r2SCAN meta-GGA predicts that WC [P-6m2] (WC-type structure, in compression along [0001], other stresses relaxed) has a compressive Cauchy stress at a compressive strain of 12% of 150.7 GPa, a compressive Cauchy stress at a compressive strain of 14% of 183.1 GPa, a compressive Cauchy stress at a compressive strain of 16% of 215.1 GPa, a compressive Cauchy stress at a compressive strain of 18% of 237.3 GPa, a compressive Cauchy stress at a compressive strain of 19% of 234.0 GPa and a compressive Cauchy stress at a compressive strain of 20% of 226.8 GPa.